Formula, Case, Theory, Remark, Binding energy (positive if bound) relative to a free H atom and a free OH radical (charge 0 before and after) [eV], Binding energy (positive if bound) relative to a free H atom and a free OH radical (Fermi level at the VBM of Si) [eV], Binding energy (positive if bound) relative to a free H atom and a free OH radical (Fermi level at mid-gap of Si) [eV], Binding energy (positive if bound) relative to a free H atom and a free OH radical (Fermi level at the CBM of Si) [eV]
O vacancy with added H and OH near the interface of SiO2 on Si(001) (model 2), "depth in Si = 0.8 Å, relative to interface 1", HISS, one site in one model; a lower structure may be missing; not checked against measurements, 6.14, 6.14, 6.14, 6.14